Computed values

LAK gives tetragonal TiMnSb (P4/nmm) (under +3.38% shear between [001] and [100]) a DOS within ~0.2 eV of EF of 0.413 states/eV per atom.